First-principles data

Within r2SCAN, InAs(110) covered by CoSi₂ is found to have an interface energy per unit area of 1.41 J/m².
Within r2SCAN, YSi on GaP(001) is found to have an interface energy per unit area of -0.346 J/m².
Ti5Si3 on Cd2SeTe(001) was studied in r2SCAN, where its interface energy per unit area equals 0.375 J/m².
Within r2SCAN, Si(001) covered by IrSi is found to have an interface energy per unit area of 1.26 J/m².